Simulation summary

Pt5 Rh1 in P4/mmm, biaxially strained by +4.5% in the (001) plane / DFT-r2SCAN / volume 15.4 Å³ per atom